First-principles data

ωB97M-V/SMD//B3LYP-D4 predicts that the intermediate of water-mediated Ge-Si bond cleavage in Ge(SiH3)(OH)2-SiH3 (SiGe cluster model) in aqueous solution (6 further explicit waters, in pure water, direct path with no adduct; at this point: with the bond broken and a new group on the center) has an intrinsic atomic orbital charge on the central Ge of 1.31 e and an intrinsic atomic orbital charge on the leaving Si of -0.28 e.